First-principles data

Compound; Symmetry; System; Theory; Largest on-site spin moment [Bohr magnetons]; Total energy per atom referenced to zero strain [meV atom⁻¹]; Uniaxial stress σ (positive in tension) [GPa]
CaNi₄O₈; R3̄m, #166; -0.5% uniaxial deformation along [0001]; HISS; 1.749; 0.137; -0.726